Calculated properties

Q: What does r2SCAN give for PrPS4 (space group I41/acd, tetragonal) (600 K)?
A: The frequency below which heat is carried in 100 nm grains (50%) is 35 cm-1 and the frequency below which heat is carried in 100 nm grains (90%) is 72 cm-1.

Q: What does r2SCAN+SOC give for conduction-band electrons in Nb2Sr3O8 (space group R-3m, rhombohedral)?
A: The Seebeck coefficient at 300 K (doping 1e+18 per cm³) is -393 μV/K, the Seebeck coefficient at 300 K (doping 1e+19 per cm³) is -203 μV/K, the Seebeck coefficient at 300 K (doping 1e+20 per cm³) is -64 μV/K and the Seebeck coefficient at 300 K (doping 1e+21 per cm³) is -43 μV/K.

Task: estimate the r2SCAN+rVV10 result for SnMnZnCuSe4 (space group I-4, tetragonal) (300 K).
Answer: cubic forces at classical thermal displacements percent of harmonic 24, four phonon percent of heat carrying phonons scattering 13 and tunnelling percent of conductivity 12

Task: estimate the r2SCAN result for RuNa3O4 (space group C2/m, monoclinic).
Answer: rms displacement along one axis at 298 K (Na) 0.116 Å, rms displacement along one axis at 298 K (Ru) 0.063 Å and rms displacement along one axis at 298 K (O) 0.081 Å